[r²SCAN+rVV10] amorphous Nb–Ti–O (24.3 at.% Nb, 5 at.% Ti and 70.7 at.% O) (remark: a learned potential made the glass): mean number of nearest neighbours around a cation = 5.63, average bond length d_avg = 1.950 Å, formation energy per atom (E_form) = -2.91 eV atom⁻¹
[r²SCAN+rVV10] amorphous Nb–Ta–O (18 at.% Nb, 10.6 at.% Ta and 71.4 at.% O) (remark: a learned potential made the glass): mean number of nearest neighbours around a cation = 5.49, average bond length d_avg = 1.954 Å, formation energy per atom (E_form) = -2.90 eV atom⁻¹